Computed values

Crystal & System & Functional & Remark & log10 of the forward rate constant in s⁻¹ at 200 °C & log10 of the forward rate constant in s⁻¹ at 300 °C & log10 of the forward rate constant in s⁻¹ at 400 °C & 300 °C reverse rate constant per site at unit coverages, log10(k/s⁻¹) \\
\hline
bond scission of adsorbed MoOI that gives MoI* and O* on molybdenum (110) & - & harmonic transition-state theory on RPBE//rev-vdW-DF2 & - & 8.8 & 9.4 & 9.9 & 7.7 \\
ligand dissociation step RuO(Me-amd)(ad) → RuO(ad) + Me-amd(ad) on ruthenium (10-15) & Me-amd: N,N'-dimethylacetamidinate & harmonic transition-state theory on RPBE//rev-vdW-DF2 & the barrier may be too low, as DFT didn't follow the whole path & 5.3 & 6.7 & 7.7 & -1.4 \\